Calculated properties

Crystal & System & Theory & Remark & ν̃_harm [cm⁻¹] \\
\hline
low-cristobalite SiO2(101) (single-silanol coverage: 4.9 nm⁻²) & band of the Hf-O stretch of O bonded to Al and Hf (mixed with the Al-O stretch of O bonded to Al and Hf; one mode per cell) at the reacting site after the step Al-O-H* + HfCl4 → Al-O-HfCl3* + HCl (earlier: AlMe3 monomer binds at O-H and loses Me as CH4, then H2O replaces the grafted group's Me with OH, releasing CH4 (twice)), cell area 1.6 nm² & rev-vdW-DF2 & such values missed their lab check in r2SCAN+rVV10; the product may have lower forms & 921 \\